DFT results

When the (100) facet of cubic Mg6TiO8 in Fm-3m (O-terminated, with Mg4O2 beneath, from the bulk band edges) is calculated with r2SCAN, the electron affinity is 1.70 eV.

When the (110) facet of orthorhombic C13H9MnNO5 in Imma (terminated by H (out of C2H3), with O, H, C (out of 3 C), 2 C (out of C2H3) and C beneath, from the bulk band edges) is calculated with HSE06, the electron affinity is 3.12 eV.